{"formula": "GaAl3As2PSb", "sg": "Pm", "xc": "PET-OMAD-S (machine-learned potential)", "remark": "without LO-TO splitting", "top zone-centre optical mode [1/cm]": 398}
{"formula": "LaScPt2", "sg": "Amm2", "xc": "HISS", "remark": "without LO-TO splitting", "top zone-centre optical mode [1/cm]": 183}
{"formula": "InMnP", "sg": "P4/nmm", "xc": "hybrid DFT (HSE06)", "remark": "without LO-TO splitting", "top zone-centre optical mode [1/cm]": 361}
{"formula": "Zn2Cd2Se2TeS", "sg": "P1", "xc": "DFT-PBEsol", "remark": "without LO-TO splitting", "top zone-centre optical mode [1/cm]": 290}